According to r2SCAN+rVV10, InBN2 in P-6m2 has a volume per atom of 15.0 Å³/atom. According to SevenNet-l3i5 (machine-learned potential), Zr2GeO6 in I4/mmm has a volume per atom of 10.8 Å³/atom. According to rev-vdW-DF2, FeB2N3 in R32 (-0.8% biaxial strain in the (0001) plane) has a volume per atom of 8.9 Å³/atom. According to r²SCAN, RbBi2 in Fd-3m has a volume per atom of 37.4 Å³/atom.